* GaAg2BO4 [I-4, #82], Cd substituting for Ga, 1/5 substitution: r²SCAN+D3(BJ)-ATM total spin moment per cell 1 Bohr magnetons, largest atomic spin magnetic moment 0.090 Bohr magnetons